DFT results

| formula | space group | case | functional | remark | result |
|---|---|---|---|---|---|
| rock-salt lead selenide | Fm-3m, cubic | interstitial As atom (As_i), μi = μi(pure element) for every species | HSE06 | a lower state may be missing; not checked against measurements | ΔHf (EF = E_VBM + Eg/2) 2.66 eV; defect charge state q (EF at midgap) 1 e; defect formation energy ΔHD,q (q = +3, EF = EV) 1.90 eV; defect formation energy ΔHD,q (q = +1, EF = EV) 2.30 eV; defect formation energy ΔHD,q (q = -1, EF = EV) 3.13 eV |
| Si (silicon) | - | interstitial F atom neighboring a substitutional Se impurity (F_i–Se_Si), charge 0, spin 1/2, about Cs symmetry, nucleus: Si with 4 Si at 2.36 to 2.37 Å, 5.83 Å from the atom with the most spin, mean of 6 alike | r2SCAN on HSE06 geometries | probably depends on the cell's size; sensitive to the k-mesh; the isotropic part lacks core polarization | isotropic hyperfine interaction with the ²⁹Si nucleus -18.7 MHz; ²⁹Si anisotropic hyperfine parameter b (with A∥ = a + 2b) -0.29 MHz |
| amorphous gallium-zinc oxide (1:5 Ga:Zn) | - | O atom (of a hydroxyl; neighbours Ga at 1.93 Å (which has 4 O), Zn at 2.07 Å (4 O), Zn at 2.31 Å (5 O); H at 0.969 Å; 0.97 Å from the defect) at interstitial H (charge +1; as a hydroxyl; nearest metals Ga at 2.5 Å, Zn at 2.6 Å, Zn at 2.9 Å, Zn at 2.9 Å and Zn at 3.0 Å), spectral broadening 1 eV, measured ZnO peak used as the energy calibration standard | LAK with a full core hole on r2SCAN geometries | such values missed their lab check; a learned potential made the glass | O K-edge absorption onset at a cross section of 0.25 Mb 533.44 eV; centroid energy of the O K-edge absorption spectrum between 528 and 548 eV 539.35 eV; photon energy of the 1st of 3 absorption maxima at the oxygen K edge 535.8 eV; O K-edge NEXAFS peak energy (2nd peak out of 3) 541.4 eV; O K-edge XAS peak energy E_peak (3rd of 3) 545.9 eV |
| In2O3 (Ia-3) with Re on 3.12% of the In sites (9.5×10²⁰ cm⁻³) | - | periodic array of neutral dopants, site beside 6 O, at the undoped r2SCAN lattice, site symmetry -3, no spin-orbit coupling | TASK on r2SCAN geometries | not checked against measurements | ΔE_VBM (doped minus undoped, host cores aligned) -0.052 eV; spectral weight retained by the valence band edge 87 %; Re contribution to the valence band maximum 0.2 %; spin splitting at the top of the valence band (E_minority − E_majority) 0.011 eV; EC(doped) − EC(undoped) with the host cores aligned -0.016 eV; conduction-band-edge spectral weight after doping 99 % |
| amorphous gallium-zinc oxide (5:1 Ga:Zn) | - | O atom (bonded to 2 Ga and 1 Zn; 2.98 Å from the defect) at interstitial H (charge -1; as a hydroxyl; nearest metals Ga at 2.3 Å, Ga at 2.3 Å, Zn at 3.0 Å, Ga at 3.0 Å and Ga at 3.1 Å) | LAK on r2SCAN geometries | such values missed their lab check; a learned potential made the glass; the structure isn't a minimum in HSE06; metals trap two of the electrons | oxygen-17 quadrupolar coupling C_Q 5.60 MHz |
| a-In–Ga–Zn–O with cation ratio In:Ga:Zn = 1:1:4 | - | O atom (neighbours Ga at 1.82 Å (which has 4 O), Zn at 1.90 Å (3 O), Zn at 1.95 Å (4 O); 3.13 Å from the defect) at an O vacancy (charge 0; the missing O was bonded to 3 Zn; nearest metals Zn at 1.6 Å, Zn at 1.7 Å, Zn at 2.1 Å, Zn at 3.0 Å and Zn at 3.0 Å), spectral broadening 1 eV, measured ZnO peak used as the energy calibration standard | r2SCAN with half a core hole | not checked against measurements; a learned potential made the glass | oxygen K-edge photoabsorption cross section at peak 1 of 3 1.19 Mb; absolute height of the 2nd of 3 peaks in the oxygen K-edge absorption spectrum 0.73 Mb; peak absorption cross section σ_peak at the oxygen K edge (3rd peak out of 3) 0.71 Mb |
| terminal O atom attached to only one Al near the a-Al2O3/monolayer MoS2 heterointerface | - | 0.9 Å into the amorphous Al2O3 from interface 2, total charge 0, reaction: O-H + H′2 → O-H′ + HH′ | HSE06+D3(BJ) + transition-state theory with a kT/h prefactor | one path at one site in one model; not checked against measurements | log10 kf (kf in s⁻¹, ZPE-corrected) at 125 °C -10.2; log10 kf (kf in s⁻¹, ZPE-corrected) at 400 °C -0.5; decadic logarithm of the ZPVE-corrected rate constant of the reverse reaction in s⁻¹ at 125 °C -10.1; decadic logarithm of the ZPVE-corrected rate constant of the reverse reaction in s⁻¹ at 400 °C -0.5 |
| TiC (titanium carbide) | Fm-3m, cubic | V_Ti–Cl complex, Cl surrounded by 5 Ti and 6 C, with matrix C pushed off the regular sites | r2SCAN | - | lowest of the three local vibrational mode energies of Cl (host atoms fixed) 43 meV; Cl vibrational energy ħω (middle of three modes, frozen host lattice) 48 meV; energy of the highest of the three local vibrational modes of Cl in a frozen host lattice 48 meV |
| the first transition state in the aqueous cleavage of the Hf-N bond of HfF3-NH2 (a cluster model of the oxidised surface of a nitride of Hf) by HF with H3O⁺ | - | 3 further explicit waters, etchant at 1 mol/L, its parts already together, a path on which the metal first binds the new group; at this point: Hf-F forms and H transfer | B3LYP-D4/C-PCM | - | length of the Hf–N bond to the leaving group 2.321 Å; absolute value of the imaginary frequency 88 cm⁻¹; incipient Hf–F bond length 2.754 Å; entering group–reaction centre–leaving group angle 70 degrees |
| Pca2_1 Hf0.5Zr0.5O2 (010) slab in vacuum (6 cation layers) | - | polar c axis, layer-by-layer Hf/Zr ordering, 1 adsorbed NH3 per face per 27 Å² surface unit cell | LDA on r2SCAN+rVV10 geometries | not checked against measurements; the bare film is only metastable | E_ads per NH3 on the clean slab (negative if exothermic) -1.898 eV |
| bare anatase TiO2(101) | - | Si atom (bonded to O and 3 C) of intact adsorbed SiMe3(OMe), coverage 0.86 per nm² | PBEsol ΔSCF on r2SCAN+rVV10 geometries | not checked against measurements | core-level Si 2p3/2 binding-energy shift (relative to Si bonded to O and 3 C in gaseous SiMe3(OMe)) 0.33 eV |
| SiC (silicon carbide) | P6_3mc, hexagonal | Te substituting for Si at the (0001) triple Shockley-type stacking fault, (5,3) in Zhdanov notation,, 4H, Zhdanov notation read toward the Si face, charge state 0, relative to the same defect on the bulk cubic site | r2SCAN (VASP) | not checked against measurements | segregation energy E_seg (negative if favorable) in locally cubic stacking, 0.9 Å from the fault center on the anion-face side -0.297 eV; segregation energy in a hexagonally stacked layer 1.6 Å from the fault centre towards the cation face -0.166 eV; segregation energy E_seg (negative if favorable) in locally cubic stacking, 3.5 Å from the fault center on the anion-face side -0.384 eV; segregation energy in a cubic-stacked layer 4.1 Å from the fault centre towards the cation face -0.108 eV; segregation energy in a hexagonally stacked layer 14.2 Å from the fault centre towards the cation face 0.002 eV |
| one adsorbed ruthenium atom at a step with a triangular microfacet (B type) on the (111) surface of silver | - | - | transition-state theory on PBEsol with r2SCAN+rVV10's prefactor | the same calculation in r2SCAN+rVV10 missed its lab check on barriers; the adatom is metastable, as it's lower once it enters or rearranges the surface | hopping rate per path for step descent at 25 °C 0.051 s⁻¹; hopping rate per path for step descent at 100 °C 27 s⁻¹; hopping rate per path for step descent at 250 °C 34000 s⁻¹; hopping rate per path for step descent at 400 °C 1.8e+06 s⁻¹ |
| Si–F cleavage reaction of Si(OH)3-F with OH⁻ in water | - | 1 extra explicit H2O, 1 M etchant, associative mechanism | ωB97M-V/C-PCM//B3LYP-D4 | this method missed its lab check; the change with temperature is unreliable; with so few waters the barrier may be far off | decadic logarithm of the Eyring–Polanyi rate per bond in s⁻¹ at 80 °C with etchant at 1 mol dm⁻³ 6.8 |
| amorphous In-Ga-Zn oxide (In:Ga:Zn = 1:2:1) | - | In atom (bonded to 6 O at 2.10 to 2.32 Å), defect-free, quenched sample 5 | r2SCAN with semicore states | such values missed their lab check, which had only other elements; a learned potential made the glass | QCC C_Q for In-115 259 MHz |
| amorphous Si36O75H6 cell representing SiO2 with one OH per six silicon atoms | - | reaction Si-OH + H2S → Si-SH + H2O of one molecule with one Si-OH bond, r(Si–O) = 1.61 Å, θ(Si–O–H) = 119°, one bond selected for low ETS, attacked Si CN = 4 (O), leaving O CN = 1 (H) + 1 (Si) | r2SCAN+rVV10 | the glass is a bond-switching model | ΔZPE of the pre-reaction complex (vs. free molecule + bare glass) 0.03 eV; change in zero-point energy on reaction, from the free gas and the empty glass to the reacted glass and the free by-product 0.04 eV |